Simulation summary

r2SCAN run on (120) La3AuO surface (space group Pnma, #62) finished: surface formation energy = 0.87 J m-2
PBEsol run on (120) Ti4MoTe4 surface (space group I4/m, #87) finished: surface formation energy = 0.57 J m-2
r2SCAN+rVV10 run on (021) Ac3AlS6 surface (space group Cmc2_1, #36) finished: surface formation energy = 0.74 J m-2
r2SCAN run on Sr2La8TiSi5O26 (space group P1), (1-10) surface finished: surface formation energy = 1.14 J m-2